Calculated properties

| formula | space group | system | method | solution energy of O on the C site [eV] | ΔH_sol(O on C site) at saturation [eV] | misfit volume of substitutional oxygen on the carbon sublattice [Å^3] |
|---|---|---|---|---|---|---|
| C₄Ta₄W | Pnma | dilute O solute | r2SCAN meta-GGA | -2.57 | 1.35 | 1.6 |
| CHf₂Si | P6₃/mmc | dilute O solute | r2SCAN meta-GGA | -3.99 | 1.62 | -3.8 |
| C₃RaSi | P6/mmm | dilute O solute | r2SCAN meta-GGA | 2.40 | 7.70 | 1.8 |
| C₄Hf₂Sc₃Ti | P3m1 | dilute O solute | r2SCAN meta-GGA | -7.44 | -0.59 | -5.4 |
| Sc3C2 | C2/m | dilute O solute | r2SCAN meta-GGA | -7.41 | -0.56 | -5.3 |
| Hf3C2 | Fddd | dilute O solute | r2SCAN meta-GGA | -5.61 | 0.15 | -3.0 |
| AsC₂Na₃ | R3̄m | dilute O solute | r2SCAN meta-GGA | 3.19 | 6.56 | -1.6 |
| C₂Sc₃Ti | Pmma | dilute O solute | r2SCAN meta-GGA | -7.08 | -0.23 | -5.8 |
| CMoV | P2₁/c | dilute O solute | r2SCAN meta-GGA | -2.08 | 1.75 | -0.6 |
| CScZr | P4/nmm | dilute O solute | r2SCAN meta-GGA | -6.11 | 0.73 | -2.1 |
| C₆Nb₄V₃ | R3 | dilute O solute | r2SCAN meta-GGA | -2.19 | 1.43 | -0.3 |
| BaCGe | Immm | dilute O solute | r2SCAN meta-GGA | 2.35 | 6.84 | 0.3 |